Calculated properties

Q: What does PBEsol give for ordered TiZn0.5Cd0.5Mg2 (P4/mmm, tetragonal) (1 + 1 superlattice) (remark: not the ground state; doubtful)?
A: The spin polarisation near the Fermi level is 1.14 % and the largest spin moment on one atom is 0.807 μB.

Q: What does PBEsol give for CoIrAl2 (P4/mmm, tetragonal) (1 + 1 superlattice)?
A: The spin polarisation near the Fermi level is 10.08 % and the largest spin moment on one atom is 0.262 μB.

Q: What does PBEsol give for inverse Heusler Mn2CoGe (remark: doubtful: the average over energy may be far from the value at the Fermi level itself, and can even change the other way)?
A: The spin polarisation near the Fermi level is 63.08 %.

Q: What does r2SCAN give for SrCo2Ga (Pmmn, orthorhombic)?
A: The spin polarisation near the Fermi level is -0.10 % and the largest spin moment on one atom is 1.571 μB.

Q: What does PBEsol give for CoNiFe2 (Imm2, orthorhombic)?
A: The spin polarisation near the Fermi level is -5.65 % and the largest spin moment on one atom is 2.141 μB.

Task: estimate the rMS-RPBEl result for Mn2Fe4SnSi (P4/nmm) (2 + 2 superlattice) (remark: doubtful: the average over energy may be far from the value at the Fermi level itself, and can even change the other way).
Answer: spin polarisation near the Fermi level 67.48 %

Task: estimate the r2SCAN result for MoRh2Al3 (P4/mmm, tetragonal).
Answer: spin polarisation near the Fermi level 21.45 % and largest spin moment on one atom 0.495 μB

Task: estimate the MS-PBEl result for Mn2C (I4/mcm).
Answer: spin polarisation near the Fermi level 19.56 % and largest spin moment on one atom 1.128 μB